Simulation summary

When cubic Al4P3Sb in P-43m is calculated with PBEsol, the maximum zone-centre vibrational frequency of the computational cell is 403.6 cm-1 and the energy relative to the composition-weighted average of AlP and AlSb in their F-43m forms is 59.38 meV/atom. When marcasite FeS2 in Pnnm is calculated with PBEsol, the maximum zone-centre vibrational frequency of the computational cell is 481.4 cm-1.